Computed values

| compound | space group | method | result |
|---|---|---|---|
| HfZr3Zn2N2 | Cm | r2SCAN meta-GGA | density of states N(E) averaged over approximately EF ± 0.4 eV 0.408 states/eV per atom; highest Γ-point phonon frequency of the simulation cell 545.5 cm-1; ΔH_mix relative to Hf2ZnN (R-3m) and Zr2ZnN (R-3m) -5.572 meV atom⁻¹ |
| HfScY | I4mm | DFT (PBEsol) | direction-averaged ρλ 12.59 10⁻¹⁶ Ω m²; basal-plane ρλ 10.45 10⁻¹⁶ Ω m²; ρ0 × λ (∥ c) 21.31 10⁻¹⁶ Ω m²; VRH Poisson's ratio 0.288; longitudinal acoustic velocity (polycrystalline average) 3.770 km/s; polycrystalline transverse sound velocity 2.058 km/s |